formula  space group  functional  shear modulus of elasticity [GPa]  elastic modulus [GPa]
La2CaS2F4  I4/mmm  DFT-r2SCAN  48  123
NbVP  Pnma  r²SCAN+rVV10  125  317
GaCsP  P21/c  r²SCAN+rVV10  14  35
MoW2  Fmmm  DFT-r2SCAN  150  387